First-principles data

Task: estimate the r²SCAN+rVV10 result for monoclinic In2NCl2 (C2/m, #12).
Answer: E_form -0.75 eV atom⁻¹

Q: What does r²SCAN+rVV10 give for orthorhombic lithium thallium thorium telluride LiTlThTe3 (Cmcm, #63)?
A: The principal EFG component V_zz at the Th site is -7.50 ×10²¹ V/m², the quadrupole asymmetry parameter for thorium is 0.88, the absolute value of the nuclear quadrupole coupling constant of thorium is 564 MHz and the highest zero-field quadrupole resonance frequency of the Th nuclei is 152 MHz.

Q: What does DFT-r2SCAN give for tetragonal HfWAl6 intermetallic (P4/mmm, #123)?
A: The principal EFG component V_zz at the Hf site is -10.6 ×10²¹ V/m², the quadrupole asymmetry parameter for hafnium is 0.00, the absolute value of the nuclear quadrupole coupling constant of hafnium is 863 MHz, the highest zero-field quadrupole resonance frequency of the Hf nuclei is 185 MHz, the principal EFG component V_zz at the W site is -33.4 ×10²¹ V/m² and the quadrupole asymmetry parameter for tungsten is 0.00.

Q: What does DFT-r2SCAN give for hexagonal Mg7Zr intermetallic (P-6m2, #187)?
A: The unscreened free-electron (Drude) plasma energy is 4.09 eV, the lowest principal unscreened plasma frequency is 3.90 eV, the lowest plasmon excitation energy is 11.66 eV, the plasmonic FOM (−Re ε/Im ε) at 633 nm is 0.69, the solar absorptance α_s (opaque) is 31 % and the VLT (10 nm film) is 24 %.

Task: estimate the r²SCAN shifted to the HSE06 gap result for triclinic K2Na2P4O12·2H2O (P-1, #2).
Answer: n(0) 1.50, high-frequency dielectric constant ε_∞ 2.25, refractive index n (λ = 589 nm) 1.51, long-wavelength birefringence 0.014, 589 nm birefringence 0.014 and Abbe number 83

Task: estimate the r²SCAN+U+rVV10 result for monoclinic C6H18N2O10Te2V2 (P21/c, #14).
Answer: electron band mass 46.00 m0

Q: What does r²SCAN+rVV10 give for CsBaCuBr4 (P21/m)?
A: The d_NN(Cu–Br) is 2.38 Å, the d_NN(Ba–Br) is 3.21 Å and the d_NN(Cs–Br) is 3.53 Å.

Task: estimate the DFT-r2SCAN result for orthorhombic Cr5Al intermetallic (Cmmm, #65).
Answer: μ_0M 0.44 T

Q: What does DFT-r2SCAN give for Cm2ReO5 (I4/m)?
A: The maximum spin moment within an atomic sphere is 6.40 Bohr magnetons and the relative energy of the lowest-lying non-altermagnetic spin structure (lowest altermagnet taken as zero) is -3.3 meV per magnetic atom.

Q: What does DFT-r2SCAN give for Sc4Ni2PdZn (R-3m)?
A: The interband ε_2 averaged over 800–2500 nm is 16.

Q: What does r²SCAN+U give for T′-phase Nd2CuO4?
A: The Bader partial charge averaged over Nd sites is 2.18 e, the Bader partial charge averaged over Cu sites is 1.04 e and the Bader partial charge averaged over O sites is -1.35 e.

Q: What does r²SCAN+rVV10 give for monoclinic Sr4Sn2Bi5 intermetallic (P2/m, #10)?
A: The elastic stiffness constant C44 is 20.0 GPa, the elastic stiffness constant C55 is 12.0 GPa, the elastic stiffness constant C66 is 17.2 GPa, the elastic stiffness constant C15 is 0.1 GPa, the elastic stiffness constant C25 is 4.4 GPa and the elastic stiffness constant C35 is -5.0 GPa.

Task: estimate the DFT-r2SCAN result for hexagonal titanium palladium nitride Ti2PdN (P63/mmc, #194).
Answer: unscreened free-electron (Drude) plasma energy 3.97 eV, lowest principal unscreened plasma frequency 3.56 eV, lowest plasmon excitation energy 11.69 eV, plasmonic FOM (−Re ε/Im ε) at 633 nm 0.31, solar absorptance α_s (opaque) 41 % and VLT (10 nm film) 29 %

Q: What does DFT-r2SCAN give for tetragonal Fe4Au intermetallic (I4/m, #87)?
A: The interband ε_2 averaged over 800–2500 nm is 28.

Q: What does DFT-r2SCAN give for Cs2PaUO6 (Fm-3m)?
A: The conduction-band density-of-states effective mass is 2.8 m0, the conduction-band effective DOS at 300 K is 1.2e+20 cm⁻³, the spacing of the two lowest conduction bands in the spin channel of the CBM is 0.00 eV, the opposite-spin CB edge relative to the overall CB minimum is 0.18 eV, the hole density-of-states effective mass is 32 m0 and the effective DOS N_v (T = 300 K) is 4.5e+21 cm⁻³.

Q: What does r²SCAN+U give for triclinic Ca4Mg3FeSi8O24 (P1, #1)?
A: The elastic stiffness constant C11 is 238 GPa, the elastic stiffness constant C12 is 66.6 GPa, the elastic stiffness constant C13 is 64.8 GPa, the elastic stiffness constant C22 is 213 GPa, the elastic stiffness constant C23 is 77.1 GPa and the elastic stiffness constant C33 is 208 GPa.

Task: estimate the DFT-r2SCAN result for monoclinic V4CrAl intermetallic (C2/m, #12).
Answer: vanadium 3d occupation number per atom 4.0, occupied V 3d band centre relative to E_F -1.58 eV, chromium 3d occupation number per atom 5.1, occupied Cr 3d band centre relative to E_F -1.91 eV, aluminum 3p occupation number per atom 2.6 and occupied Al 3p band centre relative to E_F -2.88 eV

Task: estimate the DFT-r2SCAN result for Ti6Co5Zn (Immm).
Answer: principal EFG component V_zz at the Zn site -0.45 ×10²¹ V/m², quadrupole asymmetry parameter for zinc 0.34, absolute value of the nuclear quadrupole coupling constant of zinc 1.33 MHz and highest zero-field quadrupole resonance frequency of the Zn nuclei 0.390 MHz

Task: estimate the DFT-r2SCAN result for orthorhombic Sr2Au intermetallic (Cmc21, #36).
Answer: d_NN(Sr–Au) 3.19 Å

Q: What does r²SCAN shifted to the HSE06 gap with spin–orbit coupling give for monoclinic BiSb3Se6 (P21/m, #11)?
A: The principal refractive index at 589 nm (axis inclined 3° to c) is 4.40, the b-axis refractive index at 589 nm is 5.04 and the n(589 nm) nearly ⊥ bc is 5.04.

Q: What does r²SCAN+rVV10 give for RbBiHgI6 (P312)?
A: The principal EFG component V_zz at the Rb site is -0.77 ×10²¹ V/m², the quadrupole asymmetry parameter for rubidium is 0.00, the absolute value of the nuclear quadrupole coupling constant of rubidium is 2.50 MHz, the highest zero-field quadrupole resonance frequency of the Rb nuclei is 1.25 MHz, the principal EFG component V_zz at the Bi site is -0.57 ×10²¹ V/m² and the quadrupole asymmetry parameter for bismuth is 0.00.

Task: estimate the DFT-r2SCAN result for ScCd3 (P63/mmc).
Answer: interband ε_2 averaged over 800–2500 nm 45

Q: What does r²SCAN+U give for CsSnMoF6 (Imma)?
A: The E_form is -2.70 eV atom⁻¹.

Q: What does r²SCAN+U give for orthorhombic silver nickel palladium oxide AgNiPdO4 (Imma, #74)?
A: The principal EFG component V_zz at the Ag site is -1.80 ×10²¹ V/m², the quadrupole asymmetry parameter for silver is 0.83, the principal EFG component V_zz at the Ni site is -0.84 ×10²¹ V/m², the quadrupole asymmetry parameter for nickel is 0.35, the absolute value of the nuclear quadrupole coupling constant of nickel is 3.28 MHz and the highest zero-field quadrupole resonance frequency of the Ni nuclei is 1.67 MHz.

Task: estimate the DFT-r2SCAN result for tetragonal lanthanum zinc arsenide LaZnAs2 (P4/nmm, #129).
Answer: unscreened free-electron (Drude) plasma energy 3.76 eV, lowest principal unscreened plasma frequency 1.95 eV, lowest plasmon excitation energy 14.29 eV, solar absorptance α_s (opaque) 52 %, VLT (10 nm film) 44 % and width of the hyperbolic region 0.00 eV

Task: estimate the DFT-r2SCAN result for orthorhombic palladium rhodium germanide Pd2RhGe (Fmmm, #69).
Answer: avg. Bader vol. (Pd) 15.3 Å^3, avg. Bader vol. (Rh) 15.2 Å^3 and avg. Bader vol. (Ge) 12.4 Å^3

Q: What does DFT-r2SCAN give for hexagonal tungsten ruthenium boride WRuB4 (P-6m2, #187)?
A: The Bader partial charge averaged over W sites is 0.97 e, the Bader partial charge averaged over Ru sites is 0.20 e and the Bader partial charge averaged over B sites is -0.29 e.

Q: What does r²SCAN+rVV10 give for monoclinic C6H12N2O8S3Zn (P21, #4)?
A: The elastic stiffness constant C46 is -1.1 GPa.

Task: estimate the DFT-r2SCAN result for Fe2Rh9Zn (P4/mmm).
Answer: density of states at the Fermi level 0.88 per eV per atom

Task: estimate the DFT-r2SCAN result for Pd17Se15 (Pm-3m).
Answer: interband ε_2 at 0.5 eV 50, interband ε_2 at 0.75 eV 32, interband ε_2 at 1 eV 27, interband ε_2 at 1.25 eV 19, interband ε_2 at 1.5 eV 16 and interband ε_2 at 2 eV 16

Q: What does DFT-r2SCAN give for monoclinic Pd3Pt4Al2 intermetallic (C2/m, #12)?
A: The unscreened free-electron (Drude) plasma energy is 4.23 eV, the lowest principal unscreened plasma frequency is 3.77 eV, the lowest plasmon excitation energy is 22.05 eV, the plasmonic FOM (−Re ε/Im ε) at 633 nm is 0.32, the solar absorptance α_s (opaque) is 34 % and the VLT (10 nm film) is 18 %.

Task: estimate the DFT-r2SCAN result for cubic palladium germanide Pd7Ge (Fm-3m, #225).
Answer: density of states at the Fermi level 1.21 per eV per atom